Calculations on SnCeSrBaO6 (No. 47) with HSEsol (remark: doubtful: it includes the strain energy of another functional's geometry) yield a mixing energy relative to Ba2CeSnO6 and Sr2CeSnO6 in the P4/mmm structure of 0.867 meV atom⁻¹.